Simulation summary

| formula | space group | method | remark | energy of mixing from NaLi3Sr2S4 and NaAg3Sr2S4 in the Cm structure [meV/atom] |
|---|---|---|---|---|
| Sr2AgLi2NaS4 | Cm, #8 | r2SCAN+rVV10 | doubtful: it includes the strain energy of another functional's geometry | 5.373 |